When As on Cu's site at the extrinsic stacking fault on (111) in Cu (Fm-3m) is calculated with r2SCAN meta-GGA (remark: not checked against measurements), the E_seg at the site nearest the fault plane, negative for binding is -0.132 eV.